DFT results

| Formula | System | Functional | Shortest Sb-Sb internuclear distance in the cluster [Å] | Shortest distance to a surface C atom [Å] | Cluster charge by Bader (QTAIM) partitioning [e] | Σm_Hirshfeld over the cluster atoms (spin only) [Bohr magnetons] | Cluster adhesion energy referenced to the unrelaxed gas-phase cluster in its supported shape (positive means bound) [eV] |
|---|---|---|---|---|---|---|---|
| 3-atom Sb cluster on the bare TiC(100) surface | lowest heaped or upright form | r2SCAN+rVV10 | 2.72 | 2.17 | 0.20 | 0.0 | 4.38 |